* rhombohedral FeLa₂BiO₆ (space group R3̄, no. 148): DFT-PBE highest spin magnetic moment among all atomic sites 3.736 μ_B
* MnO (space group P42/mmc): DFT-HSE06 (remark: not the ground state) highest spin magnetic moment among all atomic sites 3.096 μ_B [experimental value: MnO (Fm-3m): ordered moment = 5 μB (for Mn, neutron diffraction)]
* spinel MnRh₂O₄, under +2.25% shear between [001] and [110]: DFT-PBE (remark: doubtful: differences from other cells or methods may come from unequal k-meshes, smearings or other settings) highest spin magnetic moment among all atomic sites 3.775 μ_B
* orthorhombic Sr₂MnCu₂O₅ (space group Cmmm, no. 65): PBE+U highest spin magnetic moment among all atomic sites 4.360 μ_B